Within HSE06, a near-interfacial Ti atom occupying one Si site in a stack of SiO₂ on the polar planes of 4H-SiC (1.3 Å into the 4H-SiC from interface 2, the C face, (000-1), of 4H-SiC against SiO2, at a site bonded to 4 C) (remark: one site in one model; a metastable level; includes a wider rearrangement of the stack; its depth differs with its charge) is found to have an ε(-1/-2) − E_VBM, 4H-SiC of 2.38 eV, a -1/-2 defect level measured down from the conduction-band bottom of 4H-SiC of 0.75 eV, a defect level (-1/-2) above EV of a-SiO₂ of 4.75 eV and a CTL (-1/-2) depth below the a-SiO₂ CBM of 2.72 eV.
a C dangling bond (backed by three Si) with added OH near the interface of Al2O3 on 4H-SiC(0001) (1.1 Å into the 4H-SiC from interface 2, the C face, (000-1), of 4H-SiC against Al2O3) was studied in HSE06 (remark: one site in one model; a lower structure may be missing; the passivant also bonds to other atoms; the passivant doesn't stay bonded at the defect; the defect moves or rebonds away from this site; its depth differs with its charge; this method missed its lab check), where its ε(+1/0) − E_VBM, 4H-SiC equals 0.11 eV.